CuAu-ordered CuInTe2 [P-4m2, No. 115]
functional: PBE+D3
relative energy E_rel (reference: I-42d structure): 6.05 meV/atom

AgGaS2 [R3m]
functional: PBEsol
relative energy E_rel (reference: I-42d structure): 149.5 meV/atom

ordered In0.5Al0.5N [P3m1, No. 156]
functional: PET-OMAD-S (machine-learned potential)
relative energy E_rel (reference: I-42d structure): 86.05 meV/atom

GeS2 [Pa-3]
functional: PET-MAD-S 1.6 (machine-learned potential)
remark: doubtful: it includes the strain energy of another functional's geometry
relative energy E_rel (reference: I-42d structure): 424.9 meV/atom